First-principles data

Tl$_{2}$Rb$_{3}$CsBr$_{6}$ (C2/m)
functional: r2SCAN+rVV10
avg. Bader vol. (Cs): 38.9 Å^3
avg. Bader vol. (Rb): 29.5 Å^3
avg. Bader vol. (Tl): 34.9 Å^3
avg. Bader vol. (Br): 45.6 Å^3

C$_{2}$H$_{8}$N$_{10}$ (P2$_{1}$/c)
functional: r2SCAN+rVV10
electron mass parallel to the b-axis: 3.5 m_e
electron effective mass at 3° from the a axis: 3.7 m_e
electron effective mass at 3° from c*: 16 m_e

RhCo$_{6}$Fe$_{5}$ (Cmmm)
functional: DFT (r2SCAN)
net spin moment: 2.23 μB per atom

LiEu2RuO6 (P21/c)
functional: DFT (r2SCAN)
EFG tensor eigenvalue V$_{zz}$ for Li: -0.10 ×10²¹ V/m²
asymmetry parameter of the electric field gradient at Li: 0.43
Li NQCC (absolute value): 0.097 MHz
maximum lithium nuclear quadrupole resonance (NQR) frequency: 0.050 MHz
EFG tensor eigenvalue V$_{zz}$ for Ru: -2.20 ×10²¹ V/m²
asymmetry parameter of the electric field gradient at Ru: 0.86